Calculated properties

| Compound | Space group | System | Method | Remark | Result |
|---|---|---|---|---|---|
| monoclinic Mo₂Cu₃O₁₀ | P2₁/c | - | DFT (r2SCAN) | - | volume per atom 13.8 Å³ per atom |
| tetragonal In₈HgCu₇Te₁₆ | I4̄ | (101)-oriented surface | DFT (r2SCAN) | - | surface energy 0.26 J/m^2 |
| monoclinic TaBi₇Lu₈O₃₂ | C2 | - | r2SCANh | - | net spin moment 0.00 μB per atom |
| orthorhombic Al₂₀LuGd₁₁O₄₈ | F222 | - | hybrid DFT (HSE06) | - | calculated band gap 6.00 eV |
| Ca5Sb2Te2 | C2/m | - | r2SCAN+rVV10 | - | E_f -1.37 eV per atom |
| Cu2HgSiTe4 | P-42m | - | r2SCAN+rVV10 | - | net spin moment 0.00 μB per atom |
| monoclinic Y₂Si₃O₃N₄ | P2₁ | - | DFT (r2SCAN) | - | ρ_calc 4.28 g/cc; decomposition energy ΔE_d (compound minus competing phases) 1 meV atom⁻¹; cohesive energy E_c 6.52 eV per atom |
| orthorhombic Fe₂Sr₃O₅ | Immm | (110)-oriented surface | DFT (r2SCAN) | - | surface energy 0.86 J/m^2 |
| tetragonal Ta₅Ge₃ | I4/mcm | (101)-oriented surface | r2SCAN+rVV10 | - | surface energy 2.66 J/m^2 |
| monoclinic SnPtSc₂ | P2₁/m | - | r2SCAN+rVV10 | - | B_0 106 GPa |
| monoclinic SnSrGeO₅ | C2/c | - | DFT (r2SCAN) | - | volume per atom 13.6 Å³ per atom |
| HfMoSi | Pnma | (101) surface | DFT (r2SCAN) | on (101), next to Hf and Mo | E_a(N₂* dissociation, r2SCAN) 1.11 eV; r2SCAN transition-state energy for N₂ dissociation -1.070 eV; r2SCAN dissociative adsorption energy of N₂ (adjacent fragments) -5.17 eV |
| cubic Y₄Si₃ | I4̄3d | (321)-oriented surface | DFT (r2SCAN) | - | surface energy 1.33 J/m^2 |
| tetragonal Ru₂MgO₆ | P4₂/mnm | Oᵢ defect | DFT (r2SCAN) | - | O–host binding energy for a single guest atom -1.99 eV; effective volume of one added oxygen atom 7.0 Å3; Δμ_tot of the cell upon incorporation of a single O atom 0.00 μ_B |
| Sr4Sn11MoO16 | P1 | - | DFT (r2SCAN) | - | net spin moment 0.00 μB per atom |
| Li15Ge4 | I-43d | (110) surface | DFT (r2SCAN) | - | adsorption energy of the undissociated H₂O molecule with the r²SCAN meta-GGA -1.13 eV |
| orthorhombic CuNiFeGe₂ | Pmma | (011)-oriented surface | DFT (r2SCAN) | - | work function 4.92 eV |
| tetragonal Al₄Ni₁₅V | P4/m | - | DFT (r2SCAN) | - | net spin moment 0.13 μB per atom |
| rhombohedral Cr₃Zn₃O₈ | R3̄m | (011̄2)-oriented surface | r2SCAN+rVV10 | - | surface energy 1.59 J/m^2 |
| hexagonal SnGa₂Au₂ | P6₃/mmc | - | DFT (r2SCAN) | - | shear modulus μ 26 GPa; Young's modulus of elasticity 71 GPa |
| monoclinic Ti₂CrF₉ | Cm | - | r2SCAN+U | - | net spin moment 0.08 μB per atom |
| orthorhombic SnAl₂MgN₄ | Pmn2₁ | - | DFT (r2SCAN) | - | B_0 169 GPa |
| orthorhombic Ga₂Mo | Cmcm | (010)-oriented surface | RPBE | - | E_ads(O) from RPBE 0.56 eV |
| monoclinic NiTc₃P₄ | Pm | - | DFT (LDA) | - | E_f -0.69 eV per atom |